First-principles data

DFT-r2SCAN run on SrThRu₈P₂₄ in Pm-3 finished: volume per atom = 15.5 Å3/atom